| Formula | Space group | Functional | Product of λ and the phonons' mean square energy in r2SCAN [meV²] | Logarithmic mean energy of the phonons that couple in r2SCAN [meV] |
|---|---|---|---|---|
| tetragonal Rh4Si2Zn | No. 123 | r2SCAN | 106 | 19.2 |